{"compound": "rhombohedral Ti₃Ta₂C₅", "space_group": "R3̄m", "system": "neutral missing carbon atom (VC) (next to 6 Ti), 40-atom supercell, elemental reference states", "method": "r²SCAN+SOC", "remark": "doubtful: it includes the strain energy of another functional's geometry", "E_f [eV]": 1.10}
{"compound": "Bi2Se2Te", "system": "sheet", "method": "r²SCAN+rVV10", "remark": "doubtful", "ionization potential (IP) [eV]": 5.69}
{"compound": "orthorhombic Ta₄SiC₂", "space_group": "Cmcm", "method": "HSE06", "density of states within about 0.4 eV of the Fermi energy [states/eV per atom]": 0.290}
{"compound": "cubic GaCu₂Ti", "space_group": "Fm3̄m", "system": "(110) facet, d_slab = 4.2 Å", "method": "PBEsol", "density of states within about 0.2 eV of the Fermi energy [states/eV per atom]": 0.895}
{"compound": "CuWO4", "space_group": "P21/c", "system": "(001) surface, 5.3 Å film", "method": "HSE06", "remark": "not the ground state", "magnetic moment [μB/atom]": 0.17}
{"compound": "Ga2AlBAs4", "space_group": "R3m", "method": "HSE06", "ΔEf [eV per atom]": -0.25}
{"compound": "Ca3HfZr2N6", "space_group": "C2/m", "system": "(100) surface, 21.1 Å film", "method": "vdW-DF3-opt2", "electron affinity (EA) [eV]": 3.16}
{"compound": "orthorhombic In₂Ag₄Au₅", "space_group": "Pbam", "system": "(010) facet, d_slab = 9.3 Å", "method": "TASK", "electron work function [eV]": 4.26}
{"compound": "monoclinic NbAlO₄", "space_group": "C2/m", "system": "hafnium substituting for niobium (HfNb), 1 in every 6 substituted", "method": "r2SCAN", "total spin magnetic moment of the cell [μB]": 1, "largest atomic spin magnetic moment [μB]": 0.624}
{"compound": "Pt2AuTe3", "space_group": "P-3m1", "system": "(0001) surface, 5.1 Å film", "method": "PBEsol", "surface formation energy [J/m²]": 0.36}
{"compound": "tetragonal SnGaPt₄", "space_group": "P4/mmm", "method": "r2SCAN", "a [Å]": 3.948, "c-axis length [Å]": 6.912}
{"compound": "monoclinic Rh₂SrAs₂", "space_group": "P2₁/c", "system": "(001) facet, d_slab = 4.2 Å", "method": "MACE-MPA-0 (machine-learned potential)", "surface formation energy [J/m²]": 0.67}
{"compound": "Lu4S3O4", "space_group": "Amm2", "method": "PBEsol", "volume [A^3/atom]": 15.6}
{"compound": "monoclinic Cu₂SiS₃", "system": "(010) facet, d_slab = 16.6 Å", "method": "HSEsol", "ionization potential (IP) [eV]": 6.08}
{"compound": "triclinic Nb₃Ta₁₀", "space_group": "P1̄", "system": "(010) facet, d_slab = 5.4 Å", "method": "PBEsol", "surface formation energy [J/m²]": 3.03}
{"compound": "CoTiGe", "system": "(101̄0) surface slab, approximately 10 Å thick, indexed in the ordered unit cell, with Mo on the outermost Co sites", "method": "HSE06", "electron work function [eV]": 4.14}